First-principles data

r2SCAN+rVV10 gives Co(CO)3(NO) adsorbed on the hydroxylated monoclinic HfO2 (-111) surface (2.3 terminal OH/nm² and 2.3 bridging OH/nm²) (non-dissociative adsorption, θ = 0.76 nm⁻²) (remark: a bond of the surface opens) a shortest bond from adsorbate O to surface Hf of 2.26 Å, a shortest bond from adsorbate C to surface O of 1.32 Å, a largest change in C-O bond length on adsorption of 0.132 Å, a largest change in Co-C bond length on adsorption of 0.121 Å and a largest change in N-O bond length on adsorption of 0.048 Å.